* interstitial H near the interface of Al2O3 on Si(001), 6.3 Å into the amorphous Al2O3 from interface 1, the upper (001) face of Si against Al2O3, bonded to 1 O at charge +1, bonded to 2 Al at charge -1, Fermi level at the VBM of Si, against H2 molecules: r2SCAN (remark: one site in one model; includes a wider rearrangement of the stack; not converged with the cell's size; not checked against measurements) E_form(q = +1) -0.45 eV
* wet-chemical oxidation of silicon by an aqueous HF/H2O2 mixture as modeled at the Si-Si bond of the SiF3-SiH3 cluster, 3 extra explicit H2O, preassociated etchant at 1 mol/L, multistep oxidation: DLPNO-CCSD(T)/CBS//B3LYP-D4 plus ωB97M-V/SMD solvation (remark: this method missed its lab check) Δ‡G at 25 °C (greatest increase from the reactants or any preceding local minimum) 65.3 kJ mol⁻¹, log10 of the per-bond transition state theory rate in s⁻¹ at 25 °C with 1 M preformed etchant complex 1.4
* interstitial Y in a-Si:H with 10 at.% H, defect charge +3, energetically preferred site of each cell, arithmetic mean over cells: r2SCAN (remark: a learned potential made the glass) total spin moment of the cell 0.0 Bohr magnetons
* pristine (111) facet of Al, ordered monolayer of the thiol C11H25NS (R-SH → RS* + ½ H2, R = 11-aminoundecyl): r²SCAN+rVV10 on rev-vdW-DF2 geometries (remark: this kind of calculation missed its lab check) surface coverage that minimizes the energy per molecule (out of 3.63, 4.15 and 4.84) 3.63 molecules/nm²
* In_Si–H complex near the Si(001)/Si3N4 interface, at a depth of 3.9 Å in the Si from interface 1: r2SCAN (remark: one site in one model; not checked against measurements) energy required to remove the H atom to a free neutral atom at fixed defect charge 0 3.04 eV, BE relative to gas-phase atomic H (E_F − E_V = 0 in Si, positive = favorable binding) 3.04 eV, binding energy E_b with respect to a free H atom (E_F at Si mid-gap, E_b > 0 if bound) 2.75 eV, H detachment energy to a free atom (electron chemical potential at the Si conduction band bottom, positive if bound) 2.37 eV
* hexagonal TaN (tantalum nitride) (P-62m), Sc diffusion by exchange with a vacancy, substitutional on the Ta site, paired with V_Ta: PBEsol on r²SCAN geometries (remark: not checked against measurements; activation energies built on it missed their lab check) migration barrier within the (001) plane 3.97 eV, upper bound on the migration barrier for three-dimensional diffusion 4.17 eV, E_saddle,max (solute hops) − E_min (solute–vacancy pair) 2.59 eV
* hydroxylated α-quartz SiO2(10-10) with 7.6 vicinal silanols nm⁻², etch step (*O)3Si(OH) + HF(g) + HF(g) → (*O)2SiF(OH) + *OH + HF(g) (HF breaking the Si-O back bond, with a second HF as the proton's relay), 1.31 nm² slab model: transition-state theory on HSE06-D3(BJ)//r²SCAN+rVV10 (remark: r2SCAN+rVV10 missed its lab check on barriers; the products lie above the transition state) decadic logarithm of the barrier-crossing rate constant in s⁻¹ from the adsorbed state at 25 °C -21.4, decadic logarithm of the barrier-crossing rate constant in s⁻¹ from the adsorbed state at 250 °C -7.3, decadic logarithm of the barrier-crossing rate constant in s⁻¹ from the adsorbed state at 600 °C 0.2
* α-Al2O3 (R-3c), Mg on Al's site next to interstitial Cu, charge -1, spin 1/2, about C3 symmetry, nucleus: Al with 3 O at 1.79 Å and 1 Cu at 2.12 Å, with the most spin: r²SCAN on HSE06 geometries (remark: this charge is never the stable one) ²⁷Al C_Q -16.1 MHz, Voronoi spin population of the atom 0.271 electrons
* non-crystalline In–Ga–Zn oxide with [In]:[Ga]:[Zn] = 3:2:1, In atom (bonded to 6 O at 2.15 to 2.37 Å), defect-free, melt-quenched sample 7: r²SCAN with semicore states (remark: such values missed their lab check, which had only other elements; a learned potential made the glass) ¹¹⁵In quadrupolar coupling constant C_Q -79 MHz
* gas-phase ion-pair formation e⁻ + MnCp(CO)(SMe2) → MnCp(SMe2)⁻ (as loosely held pieces) + CO⁺ + e⁻: PBE0-D3(BJ)//ωB97X-D3(BJ) (remark: not checked against measurements) 0 K thermochemical limit for the reaction 14.63 eV
* interstitial H near the interface of Si2N2O on Si(001), 0.5 Å into the Si from interface 1, bonded to 1 Si at charge +1, bonded to 1 Si at charge -1: HSE06 (remark: one site in one model; a metastable level; includes a wider rearrangement of the stack; this method missed its lab check) +1/0 CTL with respect to the VBM of Si 1.05 eV, trap level depth E_c − E_t for the +1/0 transition, relative to E_c of silicon 0.08 eV, E_t − E_v (+1/0), a-Si2N2O 2.55 eV, E_c − E(+1/0), amorphous Si2N2O 2.46 eV
* reaction Al(acac)I* → AlI* + acac* on Al/Cu-terminated η2-CuAl(001) (axes b < c < a), acac: acetylacetonate: optB88-vdW//rev-vdW-DF2 (remark: the same calculation in rev-vdW-DF2 missed its lab check) activation energy (E_a) relative to the adsorbed reactant state 1.64 eV
* single Mg atom adsorbed on Pd(100): transition-state theory on RPBE with PBEsol's prefactor (remark: the same calculation in r2SCAN+rVV10 missed its lab check on barriers; the slab's magnetism may be an artefact; the prefactor is assumed, and may be tenfold off) adatom-surface atom exchange rate per path at 25 °C 0.097 s⁻¹, adatom-surface atom exchange rate per path at 100 °C 56 s⁻¹, adatom-surface atom exchange rate per path at 250 °C 78000 s⁻¹, adatom-surface atom exchange rate per path at 400 °C 4.3e+06 s⁻¹
* orthorhombic PdSi (palladium monosilicide) (Pnma), freestanding 0.84-nm-thick (100)-oriented thin film, 12 atomic layers thick, Si surface and Pd subsurface layers on each side, 0.97 Å apart before relaxation: PBEsol on rescaled r²SCAN geometries (remark: this method missed its lab check on elements' work functions) Φ 4.89 eV
* Ru (ruthenium) (P63/mmc), ordered substitutional alloy with Si occupying 1/16 of the Ru sites, electrically neutral P-6m2 cell of Ru15Si, tensile test along [0001], fully relaxed apart from the imposed strain: r2SCAN (remark: run without spin, though a magnetic state lies lower at the highest stress) lateral strain ε_lat normal to the plane containing the load axis and [2-1-10] at 11.2% longitudinal tensile strain -2.2 %, lateral strain ε_lat normal to the plane containing the load axis and [2-1-10] at 12.5% longitudinal tensile strain -2.4 %, lateral strain ε_lat normal to the plane containing the load axis and [2-1-10] at 15% longitudinal tensile strain -2.9 %
* an O vacancy with 2 N in place of 2 O beside it near the interface of orthorhombic HfO2(100) on amorphous SiO2, 0.3 Å into the orthorhombic HfO2 from interface 1: HISS (remark: one site in one model; the defect moves or rebonds away from this site; includes a wider rearrangement of the stack; the same calculation in HSE06 missed its lab check) Fermi energy, from the orthorhombic HfO2 VBM, at which charge states +3 and 0 are equally stable 2.38 eV, Fermi energy, from the orthorhombic HfO2 VBM, at which charge states 0 and -2 are equally stable 6.09 eV
* HI/PtSi(011) (b < a < c setting, Si-terminated) with 6.3 I/nm² preadsorbed, lateral cell area: 1.58 nm²: optB88-vdW//rev-vdW-DF2 (remark: the same calculation in rev-vdW-DF2 missed its lab check on clean surfaces; the surface itself rearranges) E_ads (negative if bound) -0.31 eV
* SiCl3OC(CH3)(CHC(CH3)(O)) adsorbed on Ni/Si-terminated NiSi(010) (axes b < a < c): detailed balance with unit sticking on optB88-vdW//rev-vdW-DF2 (remark: the same calculation in rev-vdW-DF2 missed its lab check on binding energies; a lower, chelated state may have been missed) common logarithm of the desorption rate coefficient k_des in s⁻¹ at 200 °C -6.0, common logarithm of the desorption rate coefficient k_des in s⁻¹ at 300 °C -1.5, common logarithm of the desorption rate coefficient k_des in s⁻¹ at 400 °C 1.7
* pristine molybdenum (110) substrate, Si atom (bonded to F and 3 C) of intact adsorbed SiMe3F, adsorbed at an areal density of 0.89/nm²: r²SCAN ΔSCF on r²SCAN+rVV10 geometries (remark: not checked against measurements; at best metastable, as a reacted form is lower) initial-state part of the Si 2p3/2 shift (relative to Si bonded to F and 3 C in gaseous SiMe3F, after adding the adsorbate-free surface's work function) 1.37 eV
* non-crystalline In–Ga–Zn oxide with [In]:[Ga]:[Zn] = 1:4:1, O atom (neighbours Ga at 1.81 Å (which has 4 O), Ga at 1.85 Å (4 O), Zn at 1.99 Å (5 O)), quenched sample no. 1, free of defects, convolved with a 1 eV broadening function, energies calibrated on the observed peak of ZnO: r²SCAN with a full core hole (remark: not checked against measurements; a learned potential made the glass) maximum cross-section σ_max of the 1st of 3 O K-edge absorption peaks 1.02 Mb, X-ray absorption cross-section σ at the 2nd of 3 O K-edge peaks 1.13 Mb, O K-edge absorption cross section at the 3rd of 3 peaks 0.52 Mb
* amorphous AlOF, ligand transfer F* + AlCl(CH3)2 → Cl* + AlF(CH3)2, which hands Cl to a top Al atom (originally bonded to 4 F and 2 O), A = 1.39 nm² per surface cell: rev-vdW-DF2//r²SCAN+rVV10 (remark: not checked against measurements; one site of one small amorphous model; the starting site has a lower form) energy of the most stable bound configuration located relative to reactants at infinite separation -1.85 eV, reaction energy from the most stable bound state found to the separated products 2.11 eV
* alpha-quartz germanium dioxide, interstitial Na: DD-RSH-CAM (remark: a lower state may be missing; the host's gap may be too wide; this method missed its lab check) (+1/0) donor level below the conduction band 0.29 eV
* layer of atomic H on the Ni-terminated δ-Ni2Si(100) surface, cell axes b < a < c, 9.6 H per square nanometre: RPBE on rescaled rev-vdW-DF2 geometries (remark: the same calculation in rev-vdW-DF2 missed its lab check on pure metals; the clean slab may be magnetic; metastable, as a structure with two adatoms bonded lies lower) E_ads per H atom (reference ½ H2 gas, exothermic < 0) -0.10 eV
* cubic MgO (magnesium oxide) (Fm-3m), Cr substitutional on Mg, total magnetization (μB): 2 for q = +2, 3 for q = +1: HISS (remark: such values missed their lab check) PL band width W(0 K) for electron capture by the +2 state 0.78 eV
* aqueous conversion of [WO(C7H4O3)(OH)2(H2O)] (distorted octahedral, singlet, ligand bound by 1 carboxyl O and 1 phenolic O) to [WO2(C7H5O3)(OH)] (square pyramidal, singlet, ligand bound by 1 carboxyl O and 1 phenolic O, protonated at carboxyl O), balanced by liquid water; ligand, in any protonation state: salicylate: r²SCAN-D4/SMD//B3LYP-D4 with no outer waters (remark: not checked against measurements) ΔG° at 25 °C 12.3 kJ mol⁻¹
* amorphous In-Zn mixed oxide with a molar In-to-Zn ratio of 1:5, Zn atom (neighbours O at 1.88, 1.89 and 1.89 Å; nearest metal Zn at 2.74 Å; 2.58 Å from the defect) at an O vacancy (charge +2; the missing O was bonded to 2 In and 2 Zn; nearest metals Zn at 2.0 Å, In at 2.4 Å, Zn at 2.6 Å, In at 2.9 Å and Zn at 3.3 Å): LAK on r²SCAN geometries (remark: such values missed their lab check; a learned potential made the glass) ⁶⁷Zn quadrupole coupling C_Q (eQV_zz/h) 54.7 MHz, electric-field-gradient (EFG) asymmetry η 0.11
* clean rutile TiO2(110) surface, O atom (in C5HF6O2; bonded to C, and to Ti of the surface; one of 2 alike) of reacted hexafluoroacetylacetone (enol) (split into C5HF6O2 (on Ti) and H (on O)), adsorbed at an areal density of 0.87/nm²: HSE06 ΔSCF on r²SCAN+rVV10 geometries (remark: not checked against measurements; other products may be lower) O 1s chemical shift relative to O bonded to C in gas-phase Hhfac -1.13 eV
* adlayer of cod on Al/Cu-terminated θ-CuAl2(101), 1.88 nm² cell, cod: 1,5-cyclooctadiene: r²SCAN+rVV10//rev-vdW-DF2 (remark: not checked against measurements) mean adsorption energy (per adsorbate, negative for favorable adsorption) at a surface density of 0.5 nm⁻² -0.67 eV, mean adsorption energy (per adsorbate, negative for favorable adsorption) at a surface density of 1.6 nm⁻² -0.82 eV, mean adsorption energy (per adsorbate, negative for favorable adsorption) at a surface density of 2.1 nm⁻² -0.81 eV, mean adsorption energy (per adsorbate, negative for favorable adsorption) at a surface density of 3.2 nm⁻² -0.84 eV
* Mn substituting for Ni at the coincidence interface of NiAl(110) with Si-terminated 3C-SiC(111), one solute atom per 1.16 nm², matched at 10:14 surface cells, rotated by 10.9°, SiC strained by 1.4% and -0.6%: RPBE (remark: the same calculation in r2SCAN missed its lab check; an idealized interface, with no sites tried inside the SiC) solute-induced change in the work of separation per solute atom in the Rice-Wang model, solute on the NiAl side after fracture (negative = embrittling) 0.56 eV
* amorphous Ga-Zn oxide (Ga:Zn = 1:2), O atom (bonded to 1 Ga and 2 Zn; 3.84 Å from the defect) at interstitial H (charge -1; as H on metal; nearest metals Ga at 1.6 Å, Zn at 2.9 Å, Zn at 3.1 Å, Ga at 3.2 Å and Zn at 3.4 Å): r2SCAN (remark: not checked against measurements; a learned potential made the glass; usually not the lowest form at this charge; without the cell's charged background, about 0.2 eV higher per unit of positive charge; with the core hole its sign may differ) ΔE_B(O 1s, initial state) with respect to the pristine-film O average -0.56 eV, ΔE_B(O 1s, initial state) with respect to the same site in the defect-free cell -0.07 eV
* reactant complex of the gas-phase ligand exchange Rh(Me-amd)(CO)2 + AlCl3 → RhCl(CO)2 + Al(Me-amd)Cl2, singlet; Me-amd: N,N'-dimethylacetamidinate: PW6B95-D3(BJ)//ωB97X-D3(BJ) (remark: not checked against measurements) enthalpy at 298 K with respect to the infinitely separated reactants -173.3 kJ mol⁻¹
* polar orthorhombic (Pca21) Hf0.5Zr0.5O2 with Ba on 3.12% of the cation sites and Ta on 6.25% of the cation sites, stress-free, one quasi-random Zr15Hf14Ta2BaO64 cell, uniform polarization reversal with the polar and spacer layers swapping roles: r2SCAN (remark: the same calculation in r2SCAN+rVV10 missed its lab check; real films switch at far lower fields) theoretical intrinsic coercivity from the steepest slope of the polarization-reversal path, forward 11.3 MV/cm, intrinsic E_c from the steepest slope of the path (backward) 10.6 MV/cm